Computed values

| formula | case | method | remark | result |
|---|---|---|---|---|
| clean (110) surface of tungsten | reaction Y(MeCp)3 → C18H20Y* + H* (by C-H scission; Y(MeCp)3 = tris(methylcyclopentadienyl)yttrium) at a full inhibitor layer of aniline (bound by aniline → C6H6N* + ½ H2; 2.7 per nm²), less one molecule per cell,, in-plane cell area 1.48 nm² | rev-vdW-DF2//r2SCAN+rVV10 | not checked against measurements; an unconfirmed saddle | transition-state energy relative to the separated reactants -0.74 eV; activation barrier from the adsorbed state 0.57 eV; increase in TS energy caused by the inhibitor, relative to the uninhibited surface, each at its best site 2.46 eV |
| clean (100)-oriented TiN surface | reaction RuCpEt(CO)2 → Ru(C5H5)Et(CO)* + CO* (RuCpEt(CO)2 = dicarbonyl(cyclopentadienyl)(ethyl)ruthenium) at a full inhibitor layer of acetic acid (bound by AcOH → C2H3O2* + ½ H2; 5.6 per nm²), less one molecule per cell,, in-plane cell area 1.78 nm² | r2SCAN+rVV10 | not checked against measurements | transition-state energy relative to the separated reactants 0.66 eV; activation barrier from the adsorbed state 1.90 eV; increase in TS energy caused by the inhibitor, relative to the uninhibited surface, each at its best site 1.28 eV; E(adsorbed products) − E(separated reactants) 0.55 eV |
| amorphous HfO2 surface bearing 6.7 OH groups per nm² | reaction O-H* + Hf(NEtMe)4 → O-Hf(NEtMe)3* + HNEtMe (Hf(NEtMe)4 = tetrakis(ethylmethylamido)hafnium), in-plane cell area 1.19 nm² | r2SCAN+rVV10 | this method missed its lab check on barriers; one patch of a glass that a learned potential made | transition-state energy relative to the separated reactants -2.16 eV |
| clean (0001) surface of ruthenium | reaction Ru(tmm)(CO)3 → C7H5O3Ru* + H* (by C-H scission; Ru(tmm)(CO)3 = tricarbonyl(trimethylenemethane)ruthenium) at a full inhibitor layer of diethyl disulfide (bound by Et2S2 → 2 C2H5S*; 2.5 per nm²), in-plane cell area 1.57 nm² | optB88-vdW//r2SCAN+rVV10 | not checked against measurements; an unconfirmed saddle; the inhibitors move aside, over an unknown barrier | transition-state energy relative to the separated reactants 0.55 eV; activation barrier from the adsorbed state 1.06 eV; increase in TS energy caused by the inhibitor, relative to the uninhibited surface, each at its best site 3.27 eV |
| clean (111) surface of copper | reaction Mo(C6H6)2 → Mo(C6H6)* + C6H6*, in-plane cell area 0.88 nm² | r2SCAN+rVV10 | this method missed its lab check on barriers; a lower path may exist; a structure isn't fully relaxed; crowded by its periodic images | transition-state energy relative to the separated reactants 0.37 eV |